Formula & Symmetry & Method & Result \\
\hline
Zr2TaSeS4Te & Cm, monoclinic & r2SCAN+D3(BJ) & density of states within about 0.4 eV of the Fermi energy 0.376 states/eV per atom; modulus of rigidity (Hill average) 23.17 GPa; isotropic Young's modulus in the Voigt–Reuss–Hill (VRH) scheme 56.62 GPa; ΔE_mix vs. Cm Zr2TaSe5Te and Cm Zr2TaS5Te -3.936 meV atom⁻¹; Poisson's ratio νH in the Hill approximation 0.222 \\
ZrNiAuAl & P-3m1 & r2SCAN+SOC & density of states within about 0.2 eV of the Fermi energy 0.460 states/eV per atom \\